Computed values

Crystal  Symmetry  Case  Theory  Result
InSnO2F  P4mm  119Sn Mössbauer spectrum  r2SCAN+rVV10  isomer shift against CaSnO3 or SnO2 (Sn) 3.28 mm/s; quadrupole splitting (Sn) 1.23 mm/s; field gradient Vzz (Sn) -14.9 ×10²¹ V/m²; field gradient's asymmetry (Sn) 0.00
CrPt7  No. 225  -  r²SCAN  formation energy -0.16 eV per atom